With WC, we obtain for SrSe (space group Pm-3m) (in the unit cell of BaSe) an electron effective mass m* of 0.40 m_e.

Calculations on beta-cristobalite SiO2 (space group I-42d) (+2.4% biaxial strain parallel to (100)) with SCAN+rVV10 yield an orientationally averaged effective hole mass (harmonic average) of 2.968 m_e, a strain-induced change in total energy of 5.181 meV per atom and a mean in-plane stress (negative in compression) of 2.558 GPa.

Calculations on MgLa3O (space group Pm-3m) (-2% uniaxial strain along [001]) with r2SCAN meta-GGA yield an electronic density of states near the Fermi level (within about 0.2 eV) of 0.720 states/eV per atom, a strain-induced change in total energy of 3.100 meV per atom and a uniaxial stress (tension positive) of -1.816 GPa.

With r2SCAN meta-GGA, we obtain for Zr6FeGaSn (space group P-6) a lattice parameter along the a axis of 7.944 Å, a unit-cell parameter c of 3.393 Å, a volumetric mass density of 7.088 g/cc, an average nearest-neighbor distance of 2.763 Å, a shortest bond length from Sn to its first coordination sphere of 3.041 Å and a maximum distance from Sn to its first-shell neighbors of 3.393 Å.

With PET-OMat-S (machine-learned potential), we obtain for Hg5BeS3Se3 (space group P3m1) a bulk elastic modulus of 48 GPa.

Calculations on TiFeCo4 (space group F-43m) with DFT (PBEsol) yield a V/N of 11 Å3/atom.

Calculations on MgCdHg2Se4 (space group P3m1) (P3m1 ordering, 30% unlike pairs) with M06-SX (remark: doubtful: it includes the strain energy of another functional's geometry) yield an E_rel (reference: P3m1 ordering, 20% unlike pairs) of 1.077 meV per atom.

Calculations on TiGeO4 (space group I-4) (in the unit cell of SiGeO4) with PBEsol+DMFT yield a max. long-lived d moment (PM state) of 0.000 μB and an instantaneous d-shell moment (maximum over sites) of 1.209 μB.

With vdW-DF-cx, we obtain for Pb2Ge3HgTe6 (space group C2/m) (remark: doubtful: it includes the strain energy of another functional's geometry) an E_f of -0.2 eV per atom.

With PBEsol+D3, we obtain for SOBr2 (space group P21/m) a computed band-gap energy of 2.3 eV.

Calculations on RbNaCuP (space group P2_1/m) with DFT (PBEsol) yield a V/N of 25 Å3/atom.

Calculations on Cd4CuO5 (space group I4/m) with MACE-MPA-0 (machine-learned potential) yield a Voigt–Reuss–Hill shear modulus of 38.65 GPa, a Young's modulus (Voigt–Reuss–Hill average) of 105.3 GPa, a Poisson's ratio (Hill) of 0.363, a longitudinal wave velocity of the polycrystalline aggregate of 4.842 km s⁻¹, a polycrystalline shear wave velocity of 2.247 km s⁻¹ and a θ_D^el of 321.5 K.